DFT results

the reaction CH3N(CH3)NH* → CH3N(CH2)NH* + H* on Pt(111) was studied in r2SCAN+rVV10//rev-vdW-DF2 (remark: the same calculation in rev-vdW-DF2 missed its lab check; the barrier may be too low, as DFT didn't follow the whole path), where its activation barrier from the adsorbed reactant equals 1.15 eV.

the reaction H2* → 2 H* on Mo(321) precovered with 2.4 acac per nm² (1.67 nm² cell, acac: acetylacetonate) was studied in RPBE//rev-vdW-DF2 (remark: it may split as it lands), where its activation barrier from the adsorbed reactant equals 0.07 eV.

Within rev-vdW-DF2, the reaction Ir(MeCp)(cod)* → Ir(cyclo[CCH2CH2CHCHCH2CH2CH])(MeCp)* + H* on Ir(111) precovered with 3.7 N per nm² (1.61 nm² cell, cod: 1,5-cyclooctadiene) (remark: this method missed its lab check on clean surfaces' barriers) is found to have an activation barrier from the adsorbed reactant of 0.67 eV.

Within rev-vdW-DF2, the reaction Ni(CH3C(O)CHC(CH2)O)(acac)* → Ni(acac)* + CH3C(O)CHC(CH2)O* on Ni/Si-terminated NiSi(010) (axes b < a < c) (acac: acetylacetonate) (remark: this method missed its lab check; the surface itself rearranges; a lower path, on which other bonds change too, may exist) is found to have an activation barrier from the adsorbed reactant of 0.35 eV.

the reaction Ru(acac)2(CO)2* → Ru(acac)2(CO)* + CO* on Ru(10-11) (acac: acetylacetonate) was studied in optB88-vdW//rev-vdW-DF2 (remark: the same calculation in rev-vdW-DF2 missed its lab check), where its activation barrier from the adsorbed reactant equals 0.08 eV and its energy of the transition state relative to the gas-phase reactant equals -4.21 eV.

the reaction CH3C(O)CHCCH2* → CH3CCHCCH2* + O* on Al/Cu-terminated η2-CuAl(001) (axes b < c < a) was studied in r2SCAN+rVV10//rev-vdW-DF2 (remark: the same calculation in rev-vdW-DF2 missed its lab check; the surface itself rearranges), where its activation barrier from the adsorbed reactant equals 1.03 eV and its energy of the transition state relative to the gas-phase reactant equals -2.43 eV.

Cl loss from SiClI3* to give SiI3* and Cl* on the Si-terminated (10-11) facet of hexagonal-phase MoSi2 was studied in r2SCAN+rVV10//rev-vdW-DF2 (remark: the same calculation in rev-vdW-DF2 missed its lab check; the surface itself rearranges), where its activation barrier from the adsorbed reactant equals 1.07 eV and its energy of the transition state relative to the gas-phase reactant equals 0.35 eV.

Within RPBE//rev-vdW-DF2, the reaction SiBr3* → SiBr2* + Br* on Si-terminated Mo5Si3(110) (remark: further bonds break past the saddle) is found to have an activation barrier from the adsorbed reactant of 0.10 eV.

CH3N(CH3)CH2CH2N(CH2)CH2* → CH3N(CH3)CH2CH2NCH2* + CH2* on Co/Si-terminated CoSi2(110) was studied in rev-vdW-DF2 (remark: this method missed its lab check), where its activation barrier from the adsorbed reactant equals 0.59 eV.

Within r2SCAN+rVV10//rev-vdW-DF2, SiH3N(CH3)2* dissociation to SiH2N(CH3)2* and H* on CH3-precovered (8.8 nm⁻²), Si-terminated C54-TiSi2(111) (1.36 nm² cell) (remark: the same calculation in rev-vdW-DF2 missed its lab check on clean surfaces' barriers; the surface itself rearranges; an adsorbed state may be short-lived; it may split as it lands; the barrier may be far too high, as the path may not begin at the reactant's lowest pose; the layer rearranges into a higher form than its reference, and a lower one may exist; may include a further rebuilding of the surface) is found to have an activation barrier from the adsorbed reactant of 0.99 eV.

the reaction Ni(CH2CHCH2)(Cp)* → Ni(CH2CHCH2)* + (Cp)* on Ni-terminated δ-Ni2Si(100) (axes b < a < c) precovered with 3.8 Cl per nm² (1.05 nm² cell) was studied in RPBE//rev-vdW-DF2 (remark: the layer rearranges into a higher form than its reference, and a lower one may exist; close to its periodic image, so may depend on the cell's size; DFT didn't follow the whole path; the reactant is unbound in this method, so this means little), where its activation barrier from the adsorbed reactant equals 0.31 eV.

Within RPBE//rev-vdW-DF2, the bond-breaking step N2O* → N2* + O* on chlorine-precovered rhodium (111), 6.0 Cl nm⁻² (1.01 nm² cell) is found to have an activation barrier from the adsorbed reactant of 0.92 eV, a reverse activation barrier from the separately adsorbed products of 2.64 eV, an energy of the transition state relative to the gas-phase reactant of 0.97 eV and an energy of the transition state less that on the clean surface, both relative to the gas of 0.58 eV.

OH* dissociation to H* and O* on the Al-terminated NiAl(100) surface was studied in rev-vdW-DF2 (remark: this method missed its lab check), where its activation barrier from the adsorbed reactant equals 0.76 eV.

Within rev-vdW-DF2, the reaction Pt(CO)* → Pt* + CO* on Si-terminated PtSi(011) (axes b < a < c) precovered with 5.1 Cl per nm² (1.58 nm² cell) (remark: this method missed its lab check on clean surfaces' barriers; the surface itself rearranges) is found to have an activation barrier from the adsorbed reactant of 1.45 eV, a reverse activation barrier from the separately adsorbed products of 0.08 eV and an energy of the transition state less that on the clean surface, both relative to the gas of 0.59 eV.

Within RPBE//rev-vdW-DF2, the elementary step Al(CH3)2ClI* → Al(CH3)ClI* + CH3* on the Al-terminated D0₂₃-ZrAl3(110) slab is found to have an activation barrier from the adsorbed reactant of 0.99 eV.

CH2NCHCH* → CHCHN* + CH2* on Al-terminated Ni2Al3(10-11) was studied in rev-vdW-DF2 (remark: this method missed its lab check), where its activation barrier from the adsorbed reactant equals 1.16 eV.

Within optB88-vdW//rev-vdW-DF2, the surface reaction Si3H8* → SiH3SiHSiH3* + H* on silicon-terminated tetragonal WSi2(112) precovered with 9.6 CO/nm² (1.24 nm² cell) (remark: the same calculation in rev-vdW-DF2 missed its lab check on clean surfaces' barriers; the surface itself rearranges; the layer rearranges into a lower form than its reference; the layer has a lower arrangement that the search missed; counts from the reactant's rearranged layer; the top may be too high, as its layer is in a higher form than the reactant's; the search may have missed a lower arrangement of the layer; may include a further rebuilding of the surface; the layer is metastable; the top lies below the separated reactants or products) is found to have an activation barrier from the adsorbed reactant of 1.43 eV.

the reaction Hf(cyclo[C(CH2)CHCHCHCH])(MeCp)* → Hf(MeCp)* + cyclo[C(CH2)CHCHCHCH]* on Hf/N-terminated HfN(100) was studied in rev-vdW-DF2 (remark: this method missed its lab check; an adsorbate's ring lies on the surface, and has nearly left its metal; the barrier may be far too high, as the path may not begin at the reactant's lowest pose; DFT didn't follow the whole path), where its activation barrier from the adsorbed reactant equals 1.51 eV.

Within RPBE//rev-vdW-DF2, the reaction SiH* → H* + Si* on Si-terminated Mo3Si(110) precovered with 5.9 O per nm² (1.35 nm² cell) (remark: the layer rearranges into a higher form than its reference, and a lower one may exist) is found to have an activation barrier from the adsorbed reactant of 0.59 eV, a reverse activation barrier from the separately adsorbed products of 0.38 eV and an energy of the transition state less that on the clean surface, both relative to the gas of 0.43 eV.

Within optB88-vdW//rev-vdW-DF2, SiH3Cl(ad) → SiH2Cl(ad) + H(ad) on Co/Si-terminated CoSi(100) precovered with CO at 3.4 × 10¹⁴ cm⁻² (1.17 nm² cell) (remark: the same calculation in rev-vdW-DF2 missed its lab check on clean surfaces' barriers; it may split as it lands) is found to have an activation barrier from the adsorbed reactant of 0.36 eV.